Compound, Space group, Case, Theory, Remark, Result
the aqueous cleavage of the Si-Si bond of SiH(OH)2-SiH3 (a cluster model of silicon) by F⁻ with NH4⁺, -, "3 further explicit waters, etchant at 1 mol/L, its parts already together, associative path", ωB97M-V/C-PCM//B3LYP-D4, this method missed its lab check, "Gibbs energy of the reactant complex relative to the separated reactants (25 °C) 10.1 kJ/mol; Gibbs energy of the first transition state relative to the separated reactants (Si-F forms, 25 °C) 37.2 kJ/mol; Gibbs energy of the first intermediate relative to the separated reactants (adduct, 25 °C) 20.6 kJ/mol; Gibbs energy of the second transition state relative to the separated reactants (Si-Si breaks, 25 °C) 41.5 kJ/mol; Gibbs energy of the second intermediate relative to the separated reactants (with the bond broken and a new group on the center, 25 °C) 19.1 kJ/mol; Gibbs energy of the product complex relative to the separated reactants (25 °C) -95.7 kJ/mol"
dissociation of adsorbed Mo(cyclo[CCHCHCHCHCH])(C6H6) into Mo(C6H6)* and cyclo[CCHCHCHCHCH]* on Mo(110), -, -, harmonic transition-state theory on rev-vdW-DF2, "this method missed its lab check on barriers; an adsorbate's ring lies on the surface, and has nearly left its metal; the saddle has no imaginary mode on a rigid slab", "log10 of the forward rate constant in s⁻¹ (200 °C) 3.0; log10 of the forward rate constant in s⁻¹ (300 °C) 4.8; log10 of the forward rate constant in s⁻¹ (400 °C) 6.0; log10 of the backward rate constant in s⁻¹ (300 °C, per site at unit coverages) 7.8"
zinc-blende GaP, F-43m, "Zr on Ga's site, in its lowest form at each charge", HSE06 hybrid DFT, not checked against measurements, "relaxation volume (charge 0) 12.8 Å³; slope of the formation energy with tensile biaxial strain in the (001) plane (charge 0, minimum over orientations) -96 meV/%; slope of the formation energy with tensile biaxial strain in the (001) plane (charge 0, maximum over orientations) -48 meV/%; slope of the formation energy with tensile strain under uniaxial stress along [110] (charge 0, minimum over orientations) -47 meV/%; slope of the formation energy with tensile strain under uniaxial stress along [110] (charge 0, maximum over orientations) -23 meV/%"
bare (111)-oriented rhodium surface, -, "Cr atom (in C4CrO4; bonded to 4 C, and to 3 Rh of the surface) of reacted Cr(CO)6 (split into C4CrO4 (on Rh) and 2 × CO (on Rh)), coverage 1.01 per nm²", RPBE ΔSCF on r²SCAN+rVV10 geometries, not checked against measurements; other products may be lower; less sure for a transition metal in a compound, "core-level Cr 2p3/2 binding-energy shift (relative to Cr bonded to 6 C in gaseous Cr(CO)6, after adding the adsorbate-free surface's work function) -2.70 eV"
rhombohedral lanthanum aluminate, #167, "N_O, net spin 2 μB at charge +1 and 1 μB at charge 0", DD-r²SCAN + one-dimensional multiphonon theory with HSE06 coupling, "one charge is never the lowest (negative U); the spin is unsure; the carrier changes its orbital on the way; such values missed their lab check badly, and real capture can be far faster", direct multiphonon capture cross-section at 300 K (hole capture at charge 0) 1.9e-17 cm²
As2Se3 with an amorphous structure, -, "reaction Se-Se + HCl → Se-Cl + H-Se of one molecule with one Se-Se bond, at one 2.36 Å bond picked for a low transition state, with the attacked Se bonded to 1 Se and 1 As, and the leaving Se to 1 Se and 1 As at an angle of 99° to the bond", transition-state theory on r²SCAN+rVV10, "not checked against measurements; a learned potential made the glass; other bonds change too; the highest of 2 saddles; rough, as the saddle's unstable mode wasn't resolved; a higher saddle may lie on the way; no tunnelling or back reaction", "log10 of the prefactor in s⁻¹ (including the zero-point term, 25 °C) 12.8; log10 of the rate constant in s⁻¹ (once the molecule is beside the bond, 400 °C) 7.3; log10 of the rate per bond in s⁻¹ (in equilibrium with the gas at 1 bar, 400 °C) -1.7; log10 of the prefactor in s⁻¹ (including the zero-point term, 400 °C) 12.9; log10 of the rate constant in s⁻¹ (once the molecule is beside the bond, 900 °C) 9.7; log10 of the rate per bond in s⁻¹ (in equilibrium with the gas at 1 bar, 900 °C) 1.6"
"aluminum- and hydrogen-doped Hf0.5Zr0.5O2 in the nonpolar Pbcn o-phase (6.25% of cation sites and 3.12% of anion sites, respectively)", -, "stress-free, one quasi-random Hf15Zr15Al2O62H2 cell", r²SCAN+rVV10, -, mean Bader charge of Al 2.58 e; mean Bader charge of Hf 2.73 e; mean Bader charge of Zr 2.70 e; mean Bader charge of O -1.37 e; mean Bader charge of H -0.67 e
CH3N(CH3)CH2CH* → CH3N(CH3)CHCH* + H* on Co/Si-terminated CoSi2(110), -, -, r²SCAN+rVV10//rev-vdW-DF2, not checked against measurements, reaction energy (each species adsorbed separately) 0.12 eV
a single Al adatom at a close-packed step of Pt(100), -, -, transition-state theory on r²SCAN+rVV10, this method missed its lab check on barriers; the program warned about an electronic state, rate per path of hopping on the terrace (25 °C) 6.3e-10 s⁻¹; rate per path of hopping on the terrace (100 °C) 1.8e-05 s⁻¹; rate per path of hopping on the terrace (250 °C) 2.1 s⁻¹; rate per path of hopping on the terrace (400 °C) 1400 s⁻¹
OH-terminated amorphous SiO2 (4.1 OH nm⁻²), -, "reaction O-H* + O-B(NMe2)2* → (O)2B(NMe2)* + HNMe2 (later ligand exchange; following O-H* + B(NMe2)3 → O-B(NMe2)2* + HNMe2; the grafted B is bonded to one O of the surface), 1.45 nm² cell", HSE06-D3(BJ)//r²SCAN+rVV10, not checked against measurements; one patch of a glass that a learned potential made, "reaction energy (to the separated products) 0.26 eV; reaction energy (to the separated products, at the best site found) 0.19 eV; reaction energy (to the adsorbed products, before desorption) -0.24 eV; desorption energy of the gaseous product 0.50 eV"
4H-SiC, P63mc, "Cl on C's site next to a vacancy of Si, on the hexagonal site of Si and the quasi-cubic site of C, net spin 1 μB at charge +2 and 2 μB at charge +1", HISS, "the spin is unsure; may be a broken-symmetry spin state; such barriers missed their lab check, and real ones can be far lower", classical capture barrier from the configuration-coordinate curves (hole capture at charge +1) 0.39 eV; Marcus capture barrier (hole capture at charge +1) 0.51 eV
hexagonal titanium, #194, "free-standing 3.94 nm thick (0001) film, 17 atomic layers", r2SCAN meta-GGA, "magnetic here, unlike the bulk, perhaps spuriously; functionals differ widely on its moments", largest atomic magnetic moment 0.92 μB; lowest atomic magnetic moment (negative if opposed to the largest) -0.28 μB; net sum of the atomic magnetic moments (per 17-atom cell) 1.40 μB
the reaction SiH2I2* → SiHI2* + H* on Si-terminated TaSi2(10-12) precovered with 7.9 CH3O per nm², -, 1.53 nm² cell, harmonic transition-state theory on optB88-vdW//rev-vdW-DF2, "the same calculation in rev-vdW-DF2 missed its lab check on clean surfaces' barriers; the layer has a lower arrangement that the search missed; the surface itself rearranges; counts from the reactant's rearranged layer; the top may be too high, as its layer is in a higher form than the reactant's; the search may have missed a lower arrangement of the layer; may include a further rebuilding of the surface", "log10 of the reaction probability per collision from the gas (300 °C, if the layer doesn't block it) -12.3"
HCOOH adsorbate on bixbyite Y2O3(111) bearing 3.1 bridging F per nm² from fluorination, -, "coverage 0.52 per nm², reacted: split into CHO2 (on Y) and H (on O), 1 O-H bond opened", r²SCAN+rVV10, not checked against measurements; other products may be lower, reactive adsorption energy from the gas (negative if exothermic) -2.69 eV
gaseous TaH4(CH3O), -, -, ωB97X-D3(BJ), -, dipole moment 2.88 D
entrance-channel complex of the gas-phase Ir(NH2)F5 + NH3 → Ir(NH2)2F4 + HF protolysis, -, quartet, r²SCAN-D4//ωB97X-D3(BJ), not checked against measurements; strong spin-orbit coupling is left out, enthalpy at 298 K relative to the separated reactants -18.0 kJ/mol
"Sc/W co-substituted Pca2₁ Hf0.5Zr0.5O2 (Sc on 12.5% of cation sites, W on 6.25% of cation sites)", -, "stress-free, one quasi-random Hf13Zr13Sc4W2O64 cell", r²SCAN+rVV10, -, effective coordination number of Sc 6.5; mean bond length of Sc 2.152 Å; effective coordination number of Hf 6.7; mean bond length of Hf 2.127 Å; effective coordination number of Zr 6.6; mean bond length of Zr 2.137 Å
NaCl-type AlN with silicon substituting for 2.08% of the cations and carbon for 2.08% of the anions, -, "stress-free, one quasi-random Al47SiCN47 cell", DFT (PBEsol), not checked against measurements, lattice constant a 4.046 Å
amorphous In-Ga-Zn-O (In:Ga:Zn = 1:3:2), -, "O atom (neighbours Ga at 1.85 Å (which has 4 O), Zn at 1.88 Å (4 O), Ga at 1.92 Å (4 O)), defect-free, quenched sample 8", LAK ΔSCF on r²SCAN geometries, not checked against measurements; a learned potential made the glass, core-level O 1s binding-energy shift (relative to its element's mean in the defect-free film) 0.36 eV
amorphous Ga-Zn oxide (Ga:Zn = 1:1), -, "Zn atom (bonded to 5 O at 2.02 to 2.22 Å), defect-free, quenched sample 5", LAK on r²SCAN geometries, such values missed their lab check; a learned potential made the glass, quadrupole coupling C_Q of ⁶⁷Zn 11.5 MHz
hydroxylated m-ZrO2(-111) (4.5 μ-OH per nm²), -, "band of the antisymmetric Hf-O stretch of O bonded to Hf and Zr (mixed with the Zr-O stretch of O bonded to Hf and Zr; antisymmetric Zr-O stretch of O bonded to Hf and three Zr; 2 modes per cell) at the reacting site after the step O-H* + O-HfCl3* → (O)2HfCl2* + HCl (earlier: HfCl4 binds at O-H and loses Cl as HCl), 1.3 nm² cell", r²SCAN+rVV10, "such values missed their lab check in r2SCAN+rVV10; the product may have lower forms; less sure, as it couples to atoms that were held", harmonic wavenumber (intensity-weighted mean) 554 cm-1; harmonic wavenumber with D in place of H 553 cm-1
ordered inverse spinel zinc orthostannate, #91, Ba_Sn, DD-RSH-CAM, -, emission width at 300 K (hole capture at charge -1) 0.63 eV
amorphous In-Ga-Zn-O (In:Ga:Zn = 1:4:1), -, "O atom (neighbours Ga at 1.83 Å (which has 4 O), Ga at 1.89 Å (4 O), In at 2.20 Å (5 O)), defect-free, quenched sample 3, 1 eV broadening, energy scale calibrated to ZnO's measured peak", r²SCAN with a full core hole, such values missed their lab check; a learned potential made the glass, onset of the O K-edge absorption (where the cross-section reaches 0.25 Mb) 532.55 eV; centroid of the O K-edge absorption (over 528 to 548 eV) 538.48 eV; peak energy of the O K-edge absorption (1st of 4 peaks) 533.9 eV; peak energy of the O K-edge absorption (2nd of 4 peaks) 536.5 eV; peak energy of the O K-edge absorption (3rd of 4 peaks) 539.3 eV; peak energy of the O K-edge absorption (4th of 4 peaks) 545.5 eV
sphalerite zinc selenide, -, "(v_Zn–Cl_Se) defect complex, charge -1, atom: Cl with 3 Zn at 2.47 to 2.48 Å, part of the defect", PBEsol ΔSCF on r²SCAN geometries, "such values missed their lab check, which had only other elements", core-level Cl 2p binding-energy shift (relative to Cl on Se's site at charge +1) -0.72 eV